Calculated properties

Within PET-OMat-S (machine-learned potential), zinc-blende AlP (space group F-43m) (-0.5% biaxial strain in the (001) plane) is found to have a lattice thermal conductivity (κxx + κyy + κzz)/3 at 300 K of 89.15 W m⁻¹ K⁻¹, a 300 K lattice thermal conductivity (LTC) transverse to the c axis of 87.89 W m⁻¹ K⁻¹, a κL along the c axis at 300 K of 91.68 W m⁻¹ K⁻¹ and an orientation-averaged phonon thermal conductivity at 300 K for isotopically pure material of 89.15 W m⁻¹ K⁻¹. Experiment gives unstrained AlP (F-43m) a thermal conductivity of 0.9 W/(cm K) (300 K). Experiment gives unstrained AlP (zincblende, F-43m) a thermal conductivity of 0.9 W/(cm K), or 90 W/(m K) and a thermal conductivity of 90 W/(m K) (298 K).
Within PET-OMat-S (machine-learned potential), InGaAl2N4 (space group I-4) is found to have a lattice thermal conductivity (κxx + κyy + κzz)/3 at 300 K of 50.28 W m⁻¹ K⁻¹, a 300 K lattice thermal conductivity (LTC) transverse to the c axis of 52.48 W m⁻¹ K⁻¹, a κL along the c axis at 300 K of 45.86 W m⁻¹ K⁻¹ and an orientation-averaged phonon thermal conductivity at 300 K for isotopically pure material of 51.34 W m⁻¹ K⁻¹.
luzonite Ga3AlAs4 was studied in PET-MAD-S 1.6 (machine-learned potential), where its lattice thermal conductivity (κxx + κyy + κzz)/3 at 300 K equals 32.06 W m⁻¹ K⁻¹ and its orientation-averaged phonon thermal conductivity at 300 K for isotopically pure material equals 32.67 W m⁻¹ K⁻¹.
InAl2N3 (space group I-4m2) was studied in PET-OMAD-S (machine-learned potential), where its lattice thermal conductivity (κxx + κyy + κzz)/3 at 300 K equals 84.36 W m⁻¹ K⁻¹, its 300 K lattice thermal conductivity (LTC) transverse to the c axis equals 102.8 W m⁻¹ K⁻¹ and its orientation-averaged phonon thermal conductivity at 300 K for isotopically pure material equals 84.84 W m⁻¹ K⁻¹.
Within PET-MAD-S 1.6 (machine-learned potential), c-boron nitride is found to have a lattice thermal conductivity (κxx + κyy + κzz)/3 at 300 K of 859.3 W m⁻¹ K⁻¹ and an orientation-averaged phonon thermal conductivity at 300 K for isotopically pure material of 1674 W m⁻¹ K⁻¹. As measured, it has a thermal conductivity of 7.4 W/(cm K) (zinc blende, 300 K, highest experimentally achieved).
Within PET-OMAD-S (machine-learned potential), AlBN2 (space group P3m1) is found to have a lattice thermal conductivity (κxx + κyy + κzz)/3 at 300 K of 31.10 W m⁻¹ K⁻¹, a 300 K lattice thermal conductivity (LTC) transverse to the c axis of 26.19 W m⁻¹ K⁻¹, a κL along the c axis at 300 K of 40.91 W m⁻¹ K⁻¹ and an orientation-averaged phonon thermal conductivity at 300 K for isotopically pure material of 31.41 W m⁻¹ K⁻¹.
Within PET-MAD-S 1.6+D3(BJ) (machine-learned potential), Mg3ZnO4 (space group Pm-3m) is found to have a lattice thermal conductivity (κxx + κyy + κzz)/3 at 300 K of 23.46 W m⁻¹ K⁻¹ and an orientation-averaged phonon thermal conductivity at 300 K for isotopically pure material of 24.64 W m⁻¹ K⁻¹.
lithium zinc phosphide (LiZnP) (space group F-43m) was studied in PET-OMat-S (machine-learned potential), where its lattice thermal conductivity (κxx + κyy + κzz)/3 at 300 K equals 7.478 W m⁻¹ K⁻¹ and its orientation-averaged phonon thermal conductivity at 300 K for isotopically pure material equals 7.662 W m⁻¹ K⁻¹.
Within PBEsol, half-Heusler LiCdP (space group F-43m) (remark: doubtful) is found to have a lattice thermal conductivity (κxx + κyy + κzz)/3 at 300 K of 6.827 W m⁻¹ K⁻¹ and an orientation-averaged phonon thermal conductivity at 300 K for isotopically pure material of 7.111 W m⁻¹ K⁻¹.
Within PET-OMat-S (machine-learned potential), Ca2PI (space group R-3m) (at p = 8 GPa) is found to have a lattice thermal conductivity (κxx + κyy + κzz)/3 at 300 K of 7.040 W m⁻¹ K⁻¹, a 300 K lattice thermal conductivity (LTC) transverse to the c axis of 7.314 W m⁻¹ K⁻¹, a κL along the c axis at 300 K of 6.493 W m⁻¹ K⁻¹ and an orientation-averaged phonon thermal conductivity at 300 K for isotopically pure material of 7.070 W m⁻¹ K⁻¹.
Within PET-OMAD-S+D3(BJ) (machine-learned potential), Be4TeSe3 (space group P-43m) is found to have a lattice thermal conductivity (κxx + κyy + κzz)/3 at 300 K of 62.77 W m⁻¹ K⁻¹ and an orientation-averaged phonon thermal conductivity at 300 K for isotopically pure material of 95.51 W m⁻¹ K⁻¹.
Within PET-OMAD-S+D3(BJ) (machine-learned potential), GaAlP2 (space group P3m1) (at 4 GPa) is found to have a lattice thermal conductivity (κxx + κyy + κzz)/3 at 300 K of 43.70 W m⁻¹ K⁻¹, a 300 K lattice thermal conductivity (LTC) transverse to the c axis of 47.13 W m⁻¹ K⁻¹, a κL along the c axis at 300 K of 36.85 W m⁻¹ K⁻¹ and an orientation-averaged phonon thermal conductivity at 300 K for isotopically pure material of 44.86 W m⁻¹ K⁻¹.
Within PET-OMat-S (machine-learned potential), GaAlN2 (space group Pmc21) is found to have a lattice thermal conductivity (κxx + κyy + κzz)/3 at 300 K of 111.7 W m⁻¹ K⁻¹ and an orientation-averaged phonon thermal conductivity at 300 K for isotopically pure material of 117.9 W m⁻¹ K⁻¹.
lanthanum oxide chloride (LaOCl) (space group P4/nmm) was studied in PET-MAD-S 1.6 (machine-learned potential), where its lattice thermal conductivity (κxx + κyy + κzz)/3 at 300 K equals 5.888 W m⁻¹ K⁻¹, its 300 K lattice thermal conductivity (LTC) transverse to the c axis equals 7.873 W m⁻¹ K⁻¹, its κL along the c axis at 300 K equals 1.920 W m⁻¹ K⁻¹ and its orientation-averaged phonon thermal conductivity at 300 K for isotopically pure material equals 5.950 W m⁻¹ K⁻¹.
ZnTe (space group F-43m) was studied in PBEsol, where its lattice thermal conductivity (κxx + κyy + κzz)/3 at 300 K equals 22.16 W m⁻¹ K⁻¹ and its orientation-averaged phonon thermal conductivity at 300 K for isotopically pure material equals 23.44 W m⁻¹ K⁻¹. Measurements on it find a thermal conductivity of 0.18 W/(cm K) (300 K, lattice part).
SrZn2As2 (space group P-3m1) was studied in PET-OMAD-S (machine-learned potential), where its lattice thermal conductivity (κxx + κyy + κzz)/3 at 300 K equals 4.502 W m⁻¹ K⁻¹, its 300 K lattice thermal conductivity (LTC) transverse to the c axis equals 5.003 W m⁻¹ K⁻¹, its κL along the c axis at 300 K equals 3.501 W m⁻¹ K⁻¹ and its orientation-averaged phonon thermal conductivity at 300 K for isotopically pure material equals 4.538 W m⁻¹ K⁻¹.